We ran rev-vdW-DF2 on adsorbed cyclo-C(CF3)CHC(CF3)OSiHO on the (111) surface of iridium and found that its shortest bond from adsorbate C to surface Ir is 2.15 Å, its shortest bond from adsorbate Si to surface Ir is 2.32 Å, its longest F-C bond length within the adsorbate is 1.36 Å, its longest C-C bond length within the adsorbate is 1.54 Å, its longest C-O bond length within the adsorbate is 1.40 Å and its longest O-Si bond length within the adsorbate is 1.71 Å.